Simulation summary

## amorphous Al2O3 surface with an OH density of 7.2 nm⁻², H2O adsorbed on a full inhibitor layer of ethanol (bound by EtOH + OH* → C2H5O* + H2O; 5.4 per nm²), 1.11 nm² slab cell, gas phase at 10 Pa
transition-state theory on optB88-vdW//r2SCAN+rVV10 results
remark: r2SCAN+rVV10 missed its lab check on layers' densities and losses; one patch of a glass that a learned potential made; the reference surface relaxed to a lower form; the slab has a lower form
log₁₀ of the equilibrium fractional surface coverage of the undissociated molecule at 250 °C, reactions excluded: -4.4

## amorphous SiO2 with 4.1 OH per nm², (cyclopentadienyl)tris(dimethylamido)hafnium adsorbed on a full inhibitor layer of 1,2,4-triazole (bound by triazole + OH* → C2H2N3* + H2O; 3.4 per nm²), 1.45 nm² cell, gas at 10 Pa
transition-state theory on ωB97M-V//r2SCAN+rVV10 results
remark: not checked against measurements; one patch of a glass that a learned potential made; the slab has a lower form; with estimated vibrations
log₁₀ of the equilibrium fractional surface coverage of the undissociated molecule at 250 °C, reactions excluded: -6.2

## amorphous Ta2O5 with 4.7 OH per nm², MoO2Cl2 adsorbed on a full inhibitor layer of bis(dimethylamino)dimethylsilane (bound by SiMe2(NMe2)2 + H* → SiC4H12N* + C2H7N; 3.1 per nm²), 1.27 nm² cell, gas at 10 Pa
transition-state theory on r2SCAN+rVV10 results
remark: not checked against measurements; one patch of a glass that a learned potential made; the slab has a lower form; with estimated vibrations
log₁₀ of the equilibrium fractional surface coverage of the undissociated molecule at 400 °C, reactions excluded: -7.2

## bare (110) face of tungsten, MoCl5 adsorbed on a full inhibitor layer of dichlorodimethylsilane (bound by SiMe2Cl2 → SiC2H6* + 2 Cl*; 2.0 per nm²), 1.48 nm² slab cell, gas phase at 10 Pa
transition-state theory on rev-vdW-DF2//r2SCAN+rVV10 results
remark: not checked against measurements; the inhibitors move aside, over an unknown barrier; with estimated vibrations
log₁₀ of the equilibrium fractional surface coverage of the undissociated molecule at 400 °C, reactions excluded: 0.0

## bare (110) face of molybdenum, Mo(CO)6 adsorbed on a full inhibitor layer of CF3COOH (bound by CF3COOH → C2OF3* + O* + ½ H2; 3.9 per nm²), 1.54 nm² slab cell, gas phase at 10 Pa
transition-state theory on rev-vdW-DF2//r2SCAN+rVV10 results
remark: not checked against measurements; with estimated vibrations
log₁₀ of the equilibrium fractional surface coverage of the undissociated molecule at 250 °C, reactions excluded: -8.8

## amorphous TiO2 with 4.1 OH per nm², tricarbonyl(trimethylenemethane)ruthenium adsorbed on a full inhibitor layer of trimethoxy(propyl)silane (bound by Si(nPr)(OMe)3 + H* → SiC5H13O2* + CH4O; 2.0 per nm²), 1.46 nm² cell, gas at 10 Pa
transition-state theory on rev-vdW-DF2//r2SCAN+rVV10 results
remark: not checked against measurements; one patch of a glass that a learned potential made; with estimated vibrations
log₁₀ of the equilibrium fractional surface coverage of the undissociated molecule at 250 °C, reactions excluded: -8.8

## amorphous HfO2 surface with an OH density of 6.7 nm⁻², H2O adsorbed on a full inhibitor layer of (dimethylamino)trimethylsilane (bound by SiMe3(NMe2) + H* → SiC3H9* + C2H7N; 2.5 per nm²), 1.19 nm² slab cell, gas phase at 10 Pa
transition-state theory on r2SCAN+rVV10 results
remark: this method missed its lab check on layers' densities and losses; one patch of a glass that a learned potential made
log₁₀ of the equilibrium fractional surface coverage of the undissociated molecule at 250 °C, reactions excluded: -3.0

## bare (111) face of copper, bis(ethylcyclopentadienyl)ruthenium adsorbed on a full inhibitor layer of diethyl sulfide (bound by Et2S → C4H9S* + ½ H2; 2.7 per nm²), less one molecule per cell,, 1.48 nm² slab cell, gas phase at 10 Pa
transition-state theory on optB88-vdW//r2SCAN+rVV10 results
remark: not checked against measurements; with estimated vibrations
log₁₀ of the equilibrium fractional surface coverage of the undissociated molecule at 250 °C, reactions excluded: -3.8